r2SCAN predicts that a layered perovskite Sr2VO4(001) slab (slab: large) has a r2SCAN-calculated hydrogen adsorption energy ΔE_H of -0.39 eV.
r2SCAN gives CrPd23Sb12Te12 (R3) an enthalpy of formation of -0.39 eV/atom.
HSE06 predicts that LiBiO3 (Pccn, orthorhombic) has an enthalpy of formation of -1.17 eV/atom.
PBEsol gives Zr3NbC4 (R-3m) a net magnetization of 0.00 μ_B/atom.
r2SCAN predicts that MnFe14Co (Cmmm) has a net magnetization of 2.66 μ_B/atom.
r2SCAN+rVV10 gives a CuMgInTe3(11-2) slab (Cm, monoclinic) a surface energy σ of 0.52 J m⁻².
r2SCAN predicts that a Ti4Fe2As3(131) slab (Amm2, orthorhombic) (remark: on the FeAs side of (131), next to Fe and Ti) has an E_ads(dissociated H2, adjacent fragments, r2SCAN) of -1.52 eV.
r2SCAN predicts that Ti2CrB6 (P6/mmm, hexagonal) has an average volume per atom of 8.3 Å³/atom.